amorphous Sn65Zn23Ga12 oxide by r²SCAN (remark: a learned potential made the glass) => zero-frequency dielectric constant 13.9